DFT results

compound  space group  theory  theoretical E<sub>gap</sub> [eV]
monoclinic C<sub>7</sub>H<sub>7</sub>BN<sub>2</sub>O  P2<sub>1</sub>/c  hybrid DFT (HSE06)  3.78
orthorhombic Ba<sub>3</sub>AgTl<sub>2</sub>  Cmmm  DFT (r2SCAN)  0.00
orthorhombic GaSnI<sub>2</sub>Cl  Cmcm  r2SCAN+rVV10  1.94
CaBeNbN3  P21/m  DFT (r2SCAN)  1.15
triclinic C<sub>15</sub>H<sub>13</sub>Cl<sub>3</sub>LuN<sub>3</sub>O  P-1  r2SCAN+rVV10  2.75
triclinic V<sub>2</sub>O<sub>3</sub>F<sub>3</sub>  P1  hybrid DFT (HSE06)  2.95
cubic AgPd<sub>2</sub>S<sub>4</sub>  Fd-3m  hybrid DFT (HSE06)  0.00
triclinic CsCuS<sub>4</sub>  P-1  hybrid DFT (HSE06)  2.23
monoclinic Au<sub>8</sub>Ge<sub>3</sub>Bi<sub>3</sub>  C2/m  DFT (r2SCAN)  0.00
rhombohedral Zr<sub>3</sub>Ni<sub>8</sub>Pt  R3m  DFT (r2SCAN)  0.00
monoclinic NaTl(SO<sub>4</sub>)<sub>2</sub>  C2/m  hybrid DFT (HSE06)  3.72
monoclinic C<sub>14</sub>H<sub>19</sub>NO<sub>2</sub>  P2<sub>1</sub>  hybrid DFT (HSE06)  4.50